Simulation summary

monoclinic Zn$_2$Pt$_3$PdSc$_4$ in Cm, no. 8 by r2SCAN => Pd–neighbour distance averaged over the 10 closest atoms 2.787 Å, Pt–neighbour distance averaged over the 10 closest atoms 2.782 Å
monoclinic Zn$_2$PtPdIr$_2$Ca$_4$ in Cm, no. 8 by r2SCAN => Pd–neighbour distance averaged over the 10 closest atoms 2.904 Å, Pt–neighbour distance averaged over the 10 closest atoms 2.904 Å